| compound | case | theory | remark | result |
|---|---|---|---|---|
| MoCl4(ads) → MoCl3(ads) + Cl(ads) on Mo(321) at an O precoverage of 10.8 nm⁻² | surface cell area 1.11 nm² | harmonic transition-state theory on r²SCAN+rVV10//rev-vdW-DF2 | the same calculation in rev-vdW-DF2 missed its lab check on clean surfaces' barriers; the layer rearranges into a higher form than its reference, and a lower one may exist; it may split as it lands; may be too fast, as any rise to the separated fragments isn't counted | log10 of the forward rate constant in s⁻¹ (200 °C) 8.5; log10 of the forward rate constant in s⁻¹ (300 °C) 9.3; log10 of the forward rate constant in s⁻¹ (400 °C) 9.8 |
| reaction Ta(CH3)3Cl2* → Ta(CH3)2Cl2* + CH3* on Si-terminated TaSi2(10-12) whose surface already holds 3.9 N(CH3)2 per nm² | surface cell area 1.53 nm² | harmonic transition-state theory on RPBE//rev-vdW-DF2 | the layer rearranges into a higher form than its reference, and a lower one may exist; getting through the layer probably has a higher barrier; may be too fast, as any rise to the separated fragments isn't counted; the reactant is unbound in this method, so this means little | log10 of the forward rate constant in s⁻¹ (200 °C) -42.0; log10 of the forward rate constant in s⁻¹ (300 °C) -33.3; log10 of the forward rate constant in s⁻¹ (400 °C) -27.2 |
| elementary step CoCl2(ads) + Si(ads) → CoCl(ads) + SiCl(ads) on Si-terminated CoSi2(111) at a precoverage of 16.1 Si nm⁻² | surface cell area 1.12 nm² | harmonic transition-state theory on RPBE//rev-vdW-DF2 | it may split as it lands; the barrier may be too low, as DFT didn't follow the whole path; DFT didn't follow the whole path | log10 of the forward rate constant in s⁻¹ (200 °C, per site at unit coverages) 10.7; log10 of the forward rate constant in s⁻¹ (300 °C, per site at unit coverages) 11.1; log10 of the forward rate constant in s⁻¹ (400 °C, per site at unit coverages) 11.4 |
| CCHCHCCHC* fragmentation step giving CCHCHC* + CHC* on a RuAl(110) slab with an Al/Ru mixed termination | - | harmonic transition-state theory on optB88-vdW//rev-vdW-DF2 | the same calculation in rev-vdW-DF2 missed its lab check on barriers | log10 of the forward rate constant in s⁻¹ (200 °C) 2.2; log10 of the forward rate constant in s⁻¹ (300 °C) 4.2; log10 of the forward rate constant in s⁻¹ (400 °C) 5.6; log10 of the backward rate constant in s⁻¹ (300 °C, per site at unit coverages) 2.6 |
| reaction Ti(CH3CH(CH3)O)4* → Ti(CH3CH(CH2)O)(CH3CH(CH3)O)3* + H* on Si/Ti-terminated C54-TiSi2(131) (axes a < b < c) | - | harmonic transition-state theory on RPBE//rev-vdW-DF2 | - | log10 of the forward rate constant in s⁻¹ (200 °C) -5.5; log10 of the forward rate constant in s⁻¹ (300 °C) -2.4; log10 of the forward rate constant in s⁻¹ (400 °C) -0.2; log10 of the backward rate constant in s⁻¹ (300 °C, per site at unit coverages) 3.3; log10 of the reaction probability per collision from the gas (300 °C) -15.2 |
| the reaction IrF6* + B* → IrF5* + BF* on Ir(211) precovered with 3.7 B per nm² | 1.09 nm² cell | harmonic transition-state theory on rev-vdW-DF2 | this method missed its lab check on clean surfaces' barriers; the barrier may be too high, as the path starts above the reactants' lowest state; may be too fast, as any rise to the separated fragments isn't counted | log10 of the forward rate constant in s⁻¹ (200 °C, per site at unit coverages) 5.7; log10 of the forward rate constant in s⁻¹ (300 °C, per site at unit coverages) 6.9; log10 of the forward rate constant in s⁻¹ (400 °C, per site at unit coverages) 7.8 |
| reaction Rh(hfac)(CO)2* → Rh(CO)2* + hfac* on Rh(211) precovered with 4.5 Si per nm² | 1.78 nm² cell, hfac: hexafluoroacetylacetonate | harmonic transition-state theory on RPBE//rev-vdW-DF2 | DFT didn't follow the whole path; may be too fast, as any rise to the separated fragments isn't counted | log10 of the forward rate constant in s⁻¹ (200 °C) 9.7; log10 of the forward rate constant in s⁻¹ (300 °C) 10.2; log10 of the forward rate constant in s⁻¹ (400 °C) 10.6; log10 of the reaction probability per collision from the gas (300 °C) -5.8 |
| the reaction SiH2I2* → SiH2I* + I* on Ni/Si-terminated NiSi(111) precovered with 1.9 acac per nm² | 1.54 nm² cell, acac: acetylacetonate | harmonic transition-state theory on rev-vdW-DF2 | this method missed its lab check on clean surfaces' barriers; no saddle was found on the path | log10 of the forward rate constant in s⁻¹ (200 °C) 12.1; log10 of the forward rate constant in s⁻¹ (300 °C) 12.4; log10 of the forward rate constant in s⁻¹ (400 °C) 12.6; log10 of the backward rate constant in s⁻¹ (300 °C, per site at unit coverages) 1.0 |